Within r2SCAN+rVV10//rev-vdW-DF2, cyclo[CH(O)CHCHCHCH]_ads → Cp_ads + O_ads on the (0001) facet of Ru (remark: not checked against measurements) is found to have a reaction energy relative to isolated adsorbed species, without coadsorbate interactions of -1.61 eV.
Within optB88-vdW//rev-vdW-DF2, the reaction RuCl3* → RuCl2* + Cl* on Al-terminated RuAl(100) (remark: this method puts whole depositions too far uphill; a bond is so stretched that an adsorbate may be little more than its pieces) is found to have a reaction energy relative to isolated adsorbed species, without coadsorbate interactions of -0.60 eV.
the reaction MoCp2* + O* → Mo(cyclo[CCHCHCHCH])(Cp)* + OH* on Mo(111) was studied in optB88-vdW//rev-vdW-DF2 (remark: this method puts whole depositions too far uphill), where its reaction energy relative to isolated adsorbed species, without coadsorbate interactions equals 0.42 eV.
scission of surface-bound Al(C₂H₅)Cl₂ into surface-bound AlCl₂ and C₂H₅ on the Al/Co termination of CoAl(110) was studied in RPBE//rev-vdW-DF2 (remark: this method puts whole depositions too far uphill), where its reaction energy relative to isolated adsorbed species, without coadsorbate interactions equals -0.12 eV.
SiCl₂* → SiCl* + Cl* on the Ni/Si-terminated NiSi(010) surface (lattice parameters b < a < c) was studied in optB88-vdW//rev-vdW-DF2 (remark: not checked against measurements), where its reaction energy relative to isolated adsorbed species, without coadsorbate interactions equals -0.30 eV.
the reaction Ti(Cp)* → Ti* + (Cp)* on Si-terminated TiSi(210) (axes b < c < a) was studied in rev-vdW-DF2 (remark: this method puts whole depositions too far uphill), where its reaction energy relative to isolated adsorbed species, without coadsorbate interactions equals 1.51 eV.
The etch step *AlBr + *Br → AlBr2(g) (the Al is an adatom, and takes Br from the terrace) on Al(111) with 3.6 Br/nm² on the terrace (1.10 nm² slab cell) was studied in RPBE//r2SCAN+rVV10 (remark: not checked against measurements; another form of the site takes a further ligand with no barrier; the open-shell product is less sure), where its reaction energy to the separated products equals 1.08 eV.
Within r2SCAN+rVV10//rev-vdW-DF2, the reaction CCHCHCCHC(C)O* → CCHCHCCHCO* + C* on Rh(211) (remark: not checked against measurements; the slab's lower magnetic state isn't used) is found to have a reaction energy relative to isolated adsorbed species, without coadsorbate interactions of -0.80 eV.